Calculated properties

r²SCAN predicts that silicon at a Σ13 (510)[001] symmetrical tilt grain boundary in body-centered cubic molybdenum (number of solute atoms per unit GB area = 1.32 nm⁻²) (remark: this method missed its lab check) has a strongest-binding-site segregation energy, relative to the most stable site in bulk Mo (negative if bound) of -1.05 eV.